DFT results

Formula  Space group  Case  Method  Computed electronic band gap [eV]
O$_{6}$Pb$_{2}$SnTi  R3m  -  PBEsol+U  2.57
Ba4ZrTiSn2O12  I4/mmm  -1% biaxial strain in the (100) plane  r²SCANh  3.73